First-principles data

formula, space group, case, method, theoretical band gap [eV]
B2 ScRu, Pm-3m, -1% biaxial strain in the (001) plane, LDA, 0.00